First-principles data

| formula | system | theory | interatomic distance R(Ir-F) for the bond cleaved during the reaction [Å] | Ir-F Mayer bond order (bond broken by the reaction) | C–F separation for the bond created by the reaction [Å] | Mayer bond order of the new C–F bond made by the reaction |
|---|---|---|---|---|---|---|
| the product complex of the gas-phase abstraction IrF6 + CH3 → IrF5 + CH3F | triplet | ωB97X-D3(BJ) | 2.11 | 0.30 | 1.45 | 0.70 |